Simulation summary

Task: estimate the r2SCAN result for In substituting for Al (site 3 of 4) in Ga3Al4As2Sb5 (P1) (1 in 8).
Answer: substitution energy 0.3 eV